DFT results

* trigonal Hf3S2Se3Te (space group P3m1): DFT-PBEsol (remark: doubtful: it includes the strain energy of another functional's geometry) E_f -1.3 eV per atom